DFT results

r2SCAN+rVV10 run on TiO2(110) (rutile, initially clean) + 2.6 HBr(ads) per nm², in-plane supercell area: 1.15 nm2 (remark: from a provisional projection; sensitive to the slab's thickness) finished: arithmetic mean of the H-O ICOHP over added H atoms bonded to 1 O = -9.11 eV, mean hydrogen–oxygen bond order (ICOBI) for added hydrogen bound to 1 O = 0.74
r2SCAN+rVV10 run on a rearranged form of amorphous Al2O3 with OH, after adsorbing 5.4 HF per nm², 1.11 nm² cell (remark: a rebuilt layer, which a real surface needn't reach; from a provisional projection; one patch of a glass that a learned potential made) finished: arithmetic mean of the H-O ICOHP over added H atoms bonded to 1 O = -9.13 eV, mean hydrogen–oxygen bond order (ICOBI) for added hydrogen bound to 1 O = 0.73
r2SCAN+rVV10 run on fluorine-terminated wurtzite ZnO(0001) with 5.6 F/nm² in bridging sites, after HF adsorption at 1.8 molecules/nm², in-plane supercell area: 1.08 nm2 (remark: a rebuilt layer, which a real surface needn't reach; from a provisional projection; the polar slab has an unscreened field) finished: arithmetic mean of the H-O ICOHP over added H atoms bonded to 1 O = -9.33 eV, mean hydrogen–oxygen bond order (ICOBI) for added hydrogen bound to 1 O = 0.80
r2SCAN+rVV10 run on amorphous HfO2 with 0.8 HF nm⁻² adsorbed on the clean surface, in-plane supercell area: 1.20 nm2 (remark: from a provisional projection; one patch of a glass that a learned potential made) finished: arithmetic mean of the H-O ICOHP over added H atoms bonded to 1 O = -9.29 eV, mean hydrogen–oxygen bond order (ICOBI) for added hydrogen bound to 1 O = 0.79